Simulation summary

Zr-Co-Ni compound Zr4CoNi (space group I422, tetragonal) | DFT (r2SCAN) | calculated band-gap energy: 0.0 eV
sodium manganese protactinium selenide (Na2Mn2PaSe6) (space group C2/m, monoclinic) | hybrid DFT (HSE06) | calculated band-gap energy: 0.0 eV
potassium rhenium bromide (KReBr6) (space group C2/c, monoclinic) | hybrid DFT (HSE06) | calculated band-gap energy: 0.4 eV
calcium copper fluoride (CaCuF6) (space group P-1, triclinic) | hybrid DFT (HSE06) | calculated band-gap energy: 2.1 eV
Sc-Rh-Pd compound Sc3RhPd2 (space group P4/mmm, tetragonal) | DFT (r2SCAN) | calculated band-gap energy: 0.0 eV
sodium uranium vanadium oxide (Na2UV2O6) (space group C2/m, monoclinic) | hybrid DFT (HSE06) | calculated band-gap energy: 1.0 eV
magnesium nickel manganese fluoride (MgNiMnF6) (space group P-31c, trigonal) | hybrid DFT (HSE06) | calculated band-gap energy: 5.4 eV
monoclinic FeNbO4 (space group P2/c, monoclinic) | GW (G₀W₀@r²SCAN) | calculated band-gap energy: 3.0 eV; vs experimental value: optical gap = 2.04 eV (monoclinic, powder, diffuse reflectance)